Computed values

stannite Ag2ZnSiSe4 (space group I-42m), -0.5% biaxial strain in the (001) plane by HSE06 → calculated band gap 1.43 eV
Ba$_6$AlSnSb (space group P-6) by r²SCAN → density ρ 4.616 g/cm^3, average nearest-neighbor distance 3.595 Å, unit-cell parameter a 9.154 Å, length of lattice vector c 5.410 Å, mean bond length between the Sn site and its 9 nearest neighbours 3.712 Å
Ti$_2$Au$_2$AlTl (space group P-4m2) by WC → calculated band gap 0.48 eV
Y$_6$Ir$_4$AgAu (space group I4/mmm) by r²SCAN → calculated band gap 0.00 eV
MgHfCo$_2$ (space group Fm-3m) by r²SCAN → second-order elastic constant C$_{44}$ 93.03 GPa, ν$_{VRH}$ 0.249, polycrystalline P-wave velocity 5.391 km/s, polycrystalline transverse sound velocity 3.118 km/s, Θ$_D$ (elastic) 427.6 K
Ag4Cl2IBr (space group Ama2) by LDA → directionally averaged hole effective mass (harmonic mean) 0.587 m0
ordered Sr$_{1.5}$Ca$_{1.5}$Zn (space group P2/m) by PET-OMat-S (machine-learned potential) → Θ$_D$ (elastic) 198.5 K
LaCdIn$_5$ (space group P4/mmm) by SevenNet-0 (machine-learned potential) → E$_f$ -0.28 eV atom⁻¹
Pd$_3$Fe$_2$Co (space group Cm) by MACE-MPA-0 (machine-learned potential) → compression modulus 158 GPa
MnNiSn (space group F-43m) by MS-PBEl → electronic DOS in a window of about ±0.2 eV centered on the Fermi energy 0.649 states/eV per atom, mean Fermi velocity ⟨v$_F$⟩ 5.325 10⁵ m/s, spin polarization ratio near the Fermi energy -18.57 %, max. atomic spin moment m$_s$ 3.830 μ_B
CuScTe$_2$ (space group I-42d) by HSEsol → calculated minimum direct energy gap 2.021 eV
ScAl$_2$N$_3$ (space group Amm2) by r²SCAN → volume per atom 11.0 Å^3/atom
Rh$_2$ZnCoBi$_8$ (space group I4/mmm) by HSE06 → calculated band gap 0.00 eV
LiNCO (space group R-3) by GW (G0W0 from PBEsol) → calculated minimum direct energy gap 8.177 eV
Zr$_2$RuSi$_3$ (space group P6$_3$/mmc) by HSE06 → volume per atom 15.1 Å^3/atom
Hf2Mn3Ga (space group R-3m), at 5 GPa by HSE06 → electronic DOS in a window of about ±0.2 eV centered on the Fermi energy 0.491 states/eV per atom